DFT results

compound	symmetry	system	functional	remark	result
Pd2AuCuSn4	No. 164	-	r²SCAN	-	incompressibility 103 GPa
MnRuFeAl	No. 216	-	PBEsol	not the ground state	atomic volume 12.0 Å³ per atom
Nb2Al	No. 139	constrained to the Nb2In lattice	PBEsol	-	elastic constant C13 61.37 GPa; elastic constant C33 117.2 GPa; elastic constant C44 51.11 GPa; Poisson's ratio (Hill) 0.314; aggregate compressional wave velocity VP 4.889 km/s; transverse sound velocity vt of the polycrystalline aggregate 2.544 km/s
CsK2F3	P-3m1	-	vdW-DF-cx	-	atomic volume 21.5 Å³ per atom